rearranged form of fluorinated wurtzite ZnO(10-10), with F, recoil ejection of F from the surface, primary knock-on atom F in the topmost position, 2 F–Zn bonds to the slab, directed along the normal toward vacuum, 1.34 nm² cell, 0 K | r2SCAN meta-GGA | mean F-Zn bond length between it and the substrate before the kick 1.94 Å | q_Bader of the kicked F (before the kick) -0.74 e | pre-recoil average Bader net charge of the zinc atoms bonded to it 1.42 e